Computed values

According to rev-vdW-DF2//r²SCAN+rVV10, the reaction Ti(OiPr)4 → Ti(OiPr)3* + OiPr* (dissociative adsorption) on unpassivated Ge(100) p(2×2) surface with buckled dimers (1.28 nm² supercell) (remark: r2SCAN+rVV10 missed its lab check on barriers; a lower path may exist; crowded by its periodic images) has an activation barrier from the adsorbed state of 0.28 eV, a relative energy of the transition state (zero = separated reactants) of -1.21 eV, an energy barrier of the reverse step of 0.14 eV and a ΔE‡_overall, largest rise from any state to a subsequent one of 0.28 eV.

At the HSE06-D3(BJ)//r²SCAN+rVV10 level, the reaction O-SiHCl2* + H2O → O-SiCl2(OH)* + H2 (co-reactant's ligand exchange; following O-H* + SiHCl3 → O-SiHCl2* + HCl; the grafted Si is bonded to one O of the surface) on α-cristobalite SiO2(101) with 4.9 single silanols per nm² (1.63 nm² cell) (remark: r2SCAN+rVV10 missed its lab check on barriers) shows an Ea (from the adsorbed state) of 1.37 eV, a transition state energy ETS referenced to the non-interacting reactants of 0.67 eV and a reverse barrier from the adsorbed products of 1.83 eV.